DFT results

FeAl₂O₄ in I4₁/amd
functional: r2SCAN+U
net spin moment: 0.00 μ_B/atom

CeCr2Si2C in P4/mmm
functional: DFT-r2SCAN
net spin moment: 0.61 μ_B/atom

Sc3TiN4 in Pm-3m
functional: DFT-r2SCAN
net spin moment: 0.00 μ_B/atom

calcite-type FeBO₃ in R3̄c
functional: DFT-r2SCAN
net spin moment: 0.00 μ_B/atom

BaPt₂P₃ in P2₁/c
functional: DFT-r2SCAN
net spin moment: 0.00 μ_B/atom

Co₉FeO₂₀ in P1̄
functional: r2SCAN+U+rVV10
net spin moment: 0.00 μ_B/atom

Sr2Ag3Ga5 in Ibam
functional: DFT-r2SCAN
net spin moment: 0.00 μ_B/atom

inverse spinel MgIn₂O₄ in Imma
functional: DFT-r2SCAN
net spin moment: 0.00 μ_B/atom

Ba8Sb4O17 in Cm
functional: DFT-r2SCAN
net spin moment: 0.00 μ_B/atom

SrNiSi₃ in I4mm
functional: DFT-r2SCAN
net spin moment: 0.00 μ_B/atom

α-Zn₂V₂O₇
functional: DFT-r2SCAN
net spin moment: 0.00 μ_B/atom

PrMnO₄ in I4₁/amd
functional: r2SCAN+U
remark: 4f moments left out
net spin moment: 0.00 μ_B/atom

Fe₂Co₂Al in R3̄m
functional: DFT-r2SCAN
net spin moment: 1.58 μ_B/atom

LiPrSb in P4/nmm
functional: DFT-r2SCAN
remark: 4f moments left out
net spin moment: 0.00 μ_B/atom

ScAlO3 in Pm-3m
functional: DFT-HSE06
net spin moment: 0.00 μ_B/atom

Pt₃Ge in I4/mcm
functional: DFT-r2SCAN
net spin moment: 0.00 μ_B/atom

Mn₂Ni₅Ge in P4/mmm
functional: DFT-r2SCAN
net spin moment: 0.04 μ_B/atom

Bi₂Mg₄O₉ in P3̄c1
functional: DFT-HSE06
net spin moment: 0.00 μ_B/atom

Ba3Mn2O8 in R-3m
functional: r2SCAN+U
net spin moment: 0.00 μ_B/atom

CaCoC₂ in Amm2
functional: DFT-r2SCAN
net spin moment: 0.00 μ_B/atom

sulvanite-type Cu₃NbTe₄
functional: r2SCAN+rVV10
net spin moment: 0.00 μ_B/atom

GaV₃O₉ in Cc
functional: r2SCAN+U+rVV10
net spin moment: 0.00 μ_B/atom

ZrCuSiAs-type LaMnAsO in P4/nmm
functional: DFT-r2SCAN
net spin moment: 0.00 μ_B/atom

C₁₅H₁₄ON₂ in P1̄
functional: r2SCAN+D4
net spin moment: 0.00 μ_B/atom

Na₃AlAs₂ in Ibam
functional: DFT-r2SCAN
net spin moment: 0.00 μ_B/atom

Cu₂BeGeTe₄ in I4̄
functional: HSE06+D3
net spin moment: 0.00 μ_B/atom

half-Heusler YNiBi
functional: DFT-PBEsol
net spin moment: 0.00 μ_B/atom

Mg₃Ga₂Se₆ in R3
functional: r2SCANh
net spin moment: 0.00 μ_B/atom

TbNiGe in Pnma
functional: DFT-r2SCAN
remark: 4f moments left out
net spin moment: 0.00 μ_B/atom

Sc₂Mo in P4/nmm
functional: DFT-PBEsol
net spin moment: 0.00 μ_B/atom

Ba6ZrS8 in Fm-3m
functional: r2SCAN+rVV10
net spin moment: 0.00 μ_B/atom

rhombohedral Sb₂Te₃
functional: r2SCAN+D4
net spin moment: 0.00 μ_B/atom